W₂RbO₆ (space group Fd3̄m), +1.6% biaxial strain in the (001) plane / LDA / mean biaxial stress (tension positive): 3.723 GPa
Sn₄Cu₃Pt (space group P2/m), -1% biaxial strain in the (010) plane / PBE / mean biaxial stress (tension positive): -1.097 GPa
SnTiBa₂O₆ (space group P4/mmm), -3% biaxial strain in the (001) plane, other dimensions held / PBE / mean biaxial stress (tension positive): -12.92 GPa
YGaN2 (space group P3m1), +2.4% biaxial strain in the (0001) plane / PBE / mean biaxial stress (tension positive): 3.152 GPa